| formula | space group | case | theory | remark | density of states within about 0.4 eV of the Fermi energy [states/eV per atom] |
|---|---|---|---|---|---|
| Pd5AuIn4 | P4/mmm | neutral Pd vacancy (V_{Pd}) (next to 4 Au, 4 In and 6 Pd), 40 atoms/cell | r2SCAN+D3(BJ)+SOC | - | 0.317 |
| Gd3CI3 | P21/m | Zr substituting for Gd (Zr_{Gd}) (3-fold site), 1 out of 12 | DFT-PBEsol | doubtful | 1.048 |